Calculated properties

[GGA-PBE] Ta4CN (space group P312, #149) (remark: doubtful: it includes the strain energy of another functional's geometry): heat of formation = -0.85 eV per atom
[GGA-PBEsol] SnPb2Si3Ge6 (space group P31m, #157) (remark: without LO-TO splitting): ω_max(Γ) = 338 cm^-1
[PBE+U] Eu3Ni4Ga4 intermetallic (space group I-43m, #217): total magnetic moment per atom = 1.94 Bohr magnetons per atom
[GGA-PBEsol] perovskite-type LaRh3B, +1.5% uniaxial strain along [001]: near-Fermi-level density of states (DOS, window half-width ≈ 0.2 eV) = 0.722 states/eV per atom, E_strain = 2.686 meV/atom, longitudinal stress in uniaxial tension (+) or compression (−) = 3.760 GPa